hybrid DFT (HSE06) run on wurtzite GaN, Mg_Ga–B_Ga complex, charge 0, spin 1/2, about C1 symmetry, nucleus: Ga with 4 N at 1.92 to 1.94 Å, 1.93 Å from the atom with the most spin (remark: the isotropic part lacks core polarization) finished: smallest-magnitude principal value of the ⁶⁹Ga hyperfine tensor = -104 MHz, gallium-69 hyperfine parameter along the principal axis of second-strongest coupling = -104 MHz, ⁶⁹Ga A-tensor eigenvalue of largest magnitude = -107 MHz